Simulation summary

Crystal  Symmetry  Case  Functional  Defect formation enthalpy ΔH_f [eV]
MoNb3  P4/mmm  neutral V_Nb (next to 4 Mo and 4 Nb), supercell of 32 atoms, under molybdenum-rich conditions  PET-OMat-S (machine-learned potential)  3.3
Ca4Pt3  R-3m  neutral V_Pt (site 2 of 2), supercell of 28 atoms, under platinum-rich conditions  SevenNet-l3i5 (machine-learned potential)  1.6